compound  case  theory  remark  result
amorphous indium gallium zinc oxide with an atomic ratio of In:Ga:Zn = 1:4:1  Zn atom (bonded to 4 O; 3.58 Å from the defect) at interstitial H (charge -1; as H on metal; nearest metals Ga at 1.6 Å, Zn at 1.8 Å, Ga at 2.8 Å, Ga at 2.9 Å and In at 3.1 Å)  r2SCAN  such values missed their lab check; a learned potential made the glass; usually not the lowest form at this charge; includes a lasting rearrangement of the glass  quadrupole coupling C_Q of ⁶⁷Zn -22.7 MHz; field-gradient asymmetry η 0.43
amorphous gallium-zinc oxide (1:2 Ga:Zn)  Zn atom (bonded to 4 O; 3.87 Å from the defect) at an O vacancy holding one H (charge -1; as H on metal; the missing O was bonded to 3 Ga; nearest metals Ga at 1.5 Å, Ga at 1.9 Å, Ga at 2.0 Å, Zn at 2.5 Å and Zn at 3.4 Å)  r2SCAN  such values missed their lab check; a learned potential made the glass; it may ionize in a larger cell; metals trap two of the electrons, and in HSE06 such forms are almost never as stable as charge +1  quadrupole coupling C_Q of ⁶⁷Zn -12.9 MHz; field-gradient asymmetry η 0.79
amorphous indium-zinc oxide (2:1 In:Zn)  Zn atom (bonded to 4 O at 1.88 to 2.08 Å), defect-free quenched configuration #4  LAK on r²SCAN geometries  such values missed their lab check; a learned potential made the glass  quadrupole coupling C_Q of ⁶⁷Zn 22.9 MHz
amorphous gallium-zinc oxide (2:1 Ga:Zn)  Zn atom (bonded to 4 O at 1.94 to 2.05 Å), defect-free quenched configuration #5  LAK on r²SCAN geometries  such values missed their lab check; a learned potential made the glass  quadrupole coupling C_Q of ⁶⁷Zn -21.1 MHz
amorphous In-Ga-Zn oxide (In:Ga:Zn = 1:1:4)  Zn atom (bonded to 5 O; 2.53 Å from the defect) at interstitial H (charge +1; as a hydroxyl; nearest metals Zn at 2.4 Å, In at 2.5 Å, Zn at 2.5 Å, In at 2.6 Å and Zn at 2.7 Å)  r2SCAN  such values missed their lab check; a learned potential made the glass; includes a lasting rearrangement of the glass  quadrupole coupling C_Q of ⁶⁷Zn -23.8 MHz; field-gradient asymmetry η 0.67
amorphous indium-zinc oxide (1:5 In:Zn)  Zn atom (bonded to 4 O; 2.82 Å from the defect) at an O vacancy holding one H (charge +1; as H on metal; the missing O was bonded to 1 In and 3 Zn; nearest metals Zn at 2.1 Å, Zn at 2.2 Å, Zn at 2.4 Å, In at 2.4 Å and Zn at 3.1 Å)  LAK on r²SCAN geometries  such values missed their lab check; a learned potential made the glass; the sign means little, as η is near 1  quadrupole coupling C_Q of ⁶⁷Zn 17.5 MHz
amorphous In-Zn oxide (In:Zn = 1:2)  Zn atom (bonded to 4 O; 3.27 Å from the defect) at an O vacancy (charge 0; the missing O was bonded to 1 In and 2 Zn; nearest metals Zn at 1.6 Å, Zn at 1.6 Å, In at 1.9 Å, Zn at 3.3 Å and Zn at 3.4 Å)  LAK on r²SCAN geometries  such values missed their lab check; a learned potential made the glass  quadrupole coupling C_Q of ⁶⁷Zn 26.1 MHz
amorphous Ga-Zn oxide (Ga:Zn = 1:1)  Zn atom (bonded to 4 O; 2.96 Å from the defect) at interstitial H (charge -1; as a hydroxyl; nearest metals Zn at 2.5 Å, Zn at 2.6 Å, Zn at 3.0 Å, Ga at 3.0 Å and Zn at 3.2 Å)  LAK on r²SCAN geometries  such values missed their lab check; a learned potential made the glass; metals trap two of the electrons  quadrupole coupling C_Q of ⁶⁷Zn 11.8 MHz
amorphous indium gallium zinc oxide with an atomic ratio of In:Ga:Zn = 3:1:2  Zn atom (bonded to 4 O; 3.99 Å from the defect) at interstitial H (charge -1; as a hydroxyl; nearest metals Ga at 2.3 Å, Zn at 2.6 Å, In at 2.7 Å, Ga at 2.8 Å and In at 2.8 Å)  r2SCAN  such values missed their lab check; a learned potential made the glass; it may ionize in a larger cell; metals trap two of the electrons, and in HSE06 such forms are almost never as stable as charge +1  quadrupole coupling C_Q of ⁶⁷Zn 13.9 MHz; field-gradient asymmetry η 0.51
amorphous indium gallium zinc oxide with an atomic ratio of In:Ga:Zn = 1:3:6  Zn atom (bonded to 4 O; 2.61 Å from the defect) at interstitial H (charge +1; as a hydroxyl; nearest metals Zn at 2.4 Å, Zn at 2.4 Å, Zn at 2.5 Å, Ga at 2.6 Å and Zn at 2.6 Å)  LAK on r²SCAN geometries  such values missed their lab check; a learned potential made the glass; the sign means little, as η is near 1  quadrupole coupling C_Q of ⁶⁷Zn 22.2 MHz
amorphous gallium-zinc oxide (1:5 Ga:Zn)  Zn atom (bonded to 4 O at 2.01 to 2.07 Å), defect-free quenched configuration #4  LAK on r²SCAN geometries  such values missed their lab check; a learned potential made the glass  quadrupole coupling C_Q of ⁶⁷Zn -16.2 MHz
amorphous indium gallium zinc oxide with an atomic ratio of In:Ga:Zn = 2:1:3  Zn atom (bonded to 4 O; 3.80 Å from the defect) at interstitial H (charge -1; as H on metal; nearest metals Zn at 1.6 Å, In at 1.9 Å, Zn at 2.4 Å, Zn at 2.5 Å and Ga at 2.9 Å)  HSE06 on r²SCAN geometries  such values missed their lab check; a learned potential made the glass; usually not the lowest form at this charge  quadrupole coupling C_Q of ⁶⁷Zn -19.8 MHz